Computed values

1. TaRuCoNi (F-43m): PBEsol magnetization M 0.48 μB per atom